Y2IrAuGa4 (Amm2, No. 38), 197Au Mössbauer parameters | DFT-r2SCAN | quadrupole splitting (Au): 1.64 mm/s | field gradient Vzz (Au): 15.1 ×10²¹ V/m² | field gradient's asymmetry (Au): 0.36
rutile SnO2 (P42/mnm, No. 136), B_i defect, at the defect's most favorable μ limit | r2SCAN with HSE06 band edges (remark: further charges may be stable) | formation energy with Fermi level in mid gap: -1.63 eV
Sc9Mg5Ni4 (P4/mmm, No. 123) | DFT-r2SCAN | electrons outside the atoms per formula unit: 0.31
Ca5Si2N6 (C2/m), holes | HSE06 + spin-orbit coupling | highest power factor over relaxation time (900 K): 24 ×10¹⁰ W/(m K² s)
Pd2PtBi6 (P-31m, No. 162) | r2SCAN+rVV10 | field gradient Vzz (Pd): 0.02 ×10²¹ V/m² | field gradient Vzz (Pt): -3.68 ×10²¹ V/m² | field gradient's asymmetry (Pt): 0.00
Mn2Se3S (P-3m1, No. 164) | r2SCAN + spin-orbit coupling | orbital moments (spins along c, Se): 0.015 μB | orbital moments (spins along a, Se): 0.015 μB
Na3LiNp2N6 (C2/m, No. 12) | DFT-r2SCAN | energy above hull: 94 meV/atom
V2AuAl (I4/mmm, No. 139), 197Au Mössbauer parameters | DFT-r2SCAN | quadrupole splitting (Au): -2.77 mm/s | field gradient Vzz (Au): -26.1 ×10²¹ V/m² | field gradient's asymmetry (Au): 0.00
LaSb2P (Pm, No. 6) | r2SCAN+rVV10 | daylight through a 10 nm film: 24 %
PbSe(100) with an YInO3(10-10) overlayer | r2SCAN+rVV10 with HSE06 band edges (remark: this method missed its lab check) | conduction offset (film less substrate): 0.71 eV
ZnInGaO4 (R3m, No. 160), Cr_Zn defect | DD-RSH-CAM | transition level above valence band (+3/+2): 0.53 eV | transition level below conduction band (+3/+2): 3.93 eV | transition level above valence band (+2/+1): 2.30 eV | transition level below conduction band (+2/+1): 2.16 eV
MgAuZn11 (C2/m, No. 12) | DFT-r2SCAN | field gradient Vzz (Au): 7.71 ×10²¹ V/m² | field gradient's asymmetry (Au): 0.39
Rb2Pd3Se4 (Fddd), Pd on Rb's site | DD-RSH-CAM | transition level above valence band (+1/0): 0.05 eV | transition level below conduction band (+1/0): 2.01 eV | transition level above valence band (0/-1): 1.07 eV | transition level below conduction band (0/-1): 0.99 eV
Sr2AlSbTe5 (Cmc21, No. 36) | r2SCAN+rVV10 | rms displacement at 298 K (Sb, a): 0.107 Å | rms displacement at 298 K (Sb, b): 0.117 Å | rms displacement at 298 K (Sb, c): 0.122 Å | rms displacement at 298 K (Te, a): 0.107 Å | rms displacement at 298 K (Te, b): 0.119 Å | rms displacement at 298 K (Te, c): 0.116 Å
Sr(ClO4)2·4H2O (P-1, No. 2), p-type transport | r2SCAN + spin-orbit coupling (remark: The holes are so heavy that they may hop rather than move in bands, which the calculation assumes) | highest power factor over relaxation time (300 K): 3.2 ×10¹⁰ W/(m K² s) | highest power factor over relaxation time (600 K): 3.9 ×10¹⁰ W/(m K² s) | highest power factor over relaxation time (900 K): 3.8 ×10¹⁰ W/(m K² s)
Pt3AuB (C2/m, No. 12) | DFT-r2SCAN | quadrupole coupling size (B): 0.353 MHz | highest NQR line (B): 0.181 MHz
ZnC4O4·2H2O (C2/c), holes | HSE06 + spin-orbit coupling (remark: The holes are so heavy that they may hop rather than move in bands, which the calculation assumes) | Seebeck coefficient at 300 K (doping 1e+18 per cm³): 751 μV/K | Seebeck coefficient at 300 K (doping 1e+19 per cm³): 552 μV/K | Seebeck coefficient at 300 K (doping 1e+20 per cm³): 354 μV/K | Seebeck coefficient at 300 K (doping 1e+21 per cm³): 152 μV/K
Li2Sc2Au2InAl (P-4m2, No. 115), 197Au Mössbauer parameters | DFT-r2SCAN | quadrupole splitting (Au): -0.87 mm/s | field gradient Vzz (Au): -7.20 ×10²¹ V/m² | field gradient's asymmetry (Au): 0.96
Ba5V3O12F (P63/m, No. 176), Cl_O defect, Wyckoff position 12i (0.09, 0.35, 0.58), at the chemical potential limit that most favours the defect | r2SCAN with HSE06 band edges (remark: further charges may be stable) | formation energy with Fermi level in mid gap: 1.08 eV
KSr2OsO5 (Immm, No. 71) | DFT-r2SCAN | field gradient Vzz (Os): 15.2 ×10²¹ V/m² | field gradient's asymmetry (Os): 0.56 | quadrupole coupling size (Os): 316 MHz | highest NQR line (Os): 166 MHz
AgInW2O8 (P2/c, No. 13), In_W defect, at the defect's most favorable μ limit | r2SCAN with HSE06 band edges (remark: further charges may be stable) | formation energy with Fermi level at valence band top (charge -1): 4.82 eV | formation energy with Fermi level at valence band top (charge -2): 6.14 eV | formation energy with Fermi level at valence band top (charge -3): 8.79 eV
Mn2Rh6B (Fm-3m, No. 225) | r2SCAN + spin-orbit coupling | orbital moments (spins along c, Mn): 0.016 μB | orbital moments (spins along c, Rh): -0.002 μB | orbital moments (spins along a, Mn): 0.021 μB
Mg4Au (I4/m) | DFT-r2SCAN | quadrupole coupling size (Au): 48.1 MHz | highest NQR line (Au): 24.1 MHz
CrFeRuGa (Imm2, No. 44) | DFT-r2SCAN | states at the Fermi level per eV per atom of its element (Cr 3d): 0.85 | states at the Fermi level per eV per atom of its element (Fe 3d): 0.89 | states at the Fermi level per eV per atom of its element (Ru 4d): 0.55 | states at the Fermi level per eV per atom of its element (Ga 4s): 0.062 | states at the Fermi level per eV per atom of its element (Ga 4p): 0.22